- ordered MoS0.25Se1.75 (space group Pm), -1.5% biaxial strain in the (001) plane: PBE+D3(BJ) volume 19.0 Å³ per atom